Ti3Ir2CuGaAl2 in Amm2, orthorhombic by r²SCAN → electrons per atom (filled shells, Ti 3d) 2.9, band centre from the Fermi level (filled shells, Ti 3d) -2.46 eV, electrons per atom (filled shells, Ir 5d) 8.0, band centre from the Fermi level (filled shells, Ir 5d) -3.65 eV, electrons per atom (filled shells, Cu 3d) 9.7, band centre from the Fermi level (filled shells, Cu 3d) -4.30 eV
Na6MnSe4 in P63mc, hexagonal by r²SCAN+rVV10 → electrons per atom (filled shells, Mn 3d) 5.4, band centre from the valence band top (filled shells, Mn 3d) -2.36 eV, electrons per atom (filled shells, Se 4p) 5.3, band centre from the valence band top (filled shells, Se 4p) -1.74 eV
CeH2CP2O6 in C2/m, monoclinic by r²SCAN+U → electrons per atom (filled shells, C 2p) 3.6, band centre from the valence band top (filled shells, C 2p) -3.82 eV, electrons per atom (filled shells, P 3p) 1.2, band centre from the valence band top (filled shells, P 3p) -4.74 eV, electrons per atom (filled shells, O 2p) 4.9, band centre from the valence band top (filled shells, O 2p) -2.39 eV
La2Ag5Zn5 in Pmmm, orthorhombic by r²SCAN → electrons per atom (filled shells, Zn 3d) 10, band centre from the Fermi level (filled shells, Zn 3d) -7.42 eV
Mg4PtZn3 in P4/mmm, tetragonal by r²SCAN → electrons per atom (filled shells, Pt 5d) 9.5, band centre from the Fermi level (filled shells, Pt 5d) -3.46 eV, electrons per atom (filled shells, Zn 3d) 10, band centre from the Fermi level (filled shells, Zn 3d) -7.68 eV
AmOF in R-3m, rhombohedral by r²SCAN → electrons per atom (filled shells, Am 6d) 1.1, band centre from the valence band top (filled shells, Am 6d) -4.75 eV, electrons per atom (filled shells, Am 5f) 6.2, band centre from the valence band top (filled shells, Am 5f) -0.60 eV, electrons per atom (filled shells, O 2p) 4.8, band centre from the valence band top (filled shells, O 2p) -3.54 eV
Y2TiPt3Si4 in P-4m2, tetragonal by r²SCAN → electrons per atom (filled shells, Y 4d) 2.1, band centre from the Fermi level (filled shells, Y 4d) -2.84 eV, electrons per atom (filled shells, Ti 3d) 2.9, band centre from the Fermi level (filled shells, Ti 3d) -1.76 eV, electrons per atom (filled shells, Pt 5d) 8.9, band centre from the Fermi level (filled shells, Pt 5d) -4.58 eV
Hg2CdTe2S in Cmc21 by r²SCAN+rVV10 → electrons per atom (filled shells, Hg 5d) 10, band centre from the valence band top (filled shells, Hg 5d) -6.75 eV, electrons per atom (filled shells, Cd 4d) 10, band centre from the valence band top (filled shells, Cd 4d) -8.42 eV, electrons per atom (filled shells, Te 5s) 1.9, band centre from the valence band top (filled shells, Te 5s) -11.04 eV
RbCd4As3 in R-3m, rhombohedral by r²SCAN+rVV10 → electrons per atom (filled shells, As 4p) 4.6, band centre from the Fermi level (filled shells, As 4p) -2.41 eV
NbPd6Ag5 in Cmmm, orthorhombic by r²SCAN → electrons per atom (filled shells, Nb 4d) 3.9, band centre from the Fermi level (filled shells, Nb 4d) -3.30 eV, electrons per atom (filled shells, Pd 4d) 9.4, band centre from the Fermi level (filled shells, Pd 4d) -2.76 eV, electrons per atom (filled shells, Ag 4d) 9.8, band centre from the Fermi level (filled shells, Ag 4d) -4.62 eV
Rh3IrIn4 in P4/mmm, tetragonal by r²SCAN → electrons per atom (filled shells, Rh 4d) 8.5, band centre from the Fermi level (filled shells, Rh 4d) -2.42 eV, electrons per atom (filled shells, Ir 5d) 8.2, band centre from the Fermi level (filled shells, Ir 5d) -2.67 eV, electrons per atom (filled shells, In 5s) 0.9, band centre from the Fermi level (filled shells, In 5s) -7.02 eV
SrMg7Ag5 in Imm2, orthorhombic by r²SCAN → electrons per atom (filled shells, Ag 4d) 9.9, band centre from the Fermi level (filled shells, Ag 4d) -5.16 eV
CaPdAu2Ga4 in R-3m, rhombohedral by r²SCAN → electrons per atom (filled shells, Pd 4d) 9.2, band centre from the Fermi level (filled shells, Pd 4d) -3.81 eV, electrons per atom (filled shells, Au 5d) 9.6, band centre from the Fermi level (filled shells, Au 5d) -5.02 eV, electrons per atom (filled shells, Ga 4s) 1.3, band centre from the Fermi level (filled shells, Ga 4s) -6.30 eV
Ca5Pd4Au in P4/mmm by r²SCAN → electrons per atom (filled shells, Pd 4d) 9.7, band centre from the Fermi level (filled shells, Pd 4d) -2.69 eV, electrons per atom (filled shells, Au 5d) 9.9, band centre from the Fermi level (filled shells, Au 5d) -4.76 eV
BaRh6Bi4 in P-6m2, hexagonal by r²SCAN → electrons per atom (filled shells, Ba 5p) 5.9, band centre from the Fermi level (filled shells, Ba 5p) -13.63 eV, electrons per atom (filled shells, Rh 4d) 8.5, band centre from the Fermi level (filled shells, Rh 4d) -2.24 eV, electrons per atom (filled shells, Bi 6s) 1.7, band centre from the Fermi level (filled shells, Bi 6s) -11.74 eV
Au10Ga2Bi in P-1 by r²SCAN → electrons per atom (filled shells, Au 5d) 9.7, band centre from the Fermi level (filled shells, Au 5d) -4.41 eV, electrons per atom (filled shells, Ga 4s) 1.3, band centre from the Fermi level (filled shells, Ga 4s) -6.98 eV, electrons per atom (filled shells, Ga 4p) 2.3, band centre from the Fermi level (filled shells, Ga 4p) -4.33 eV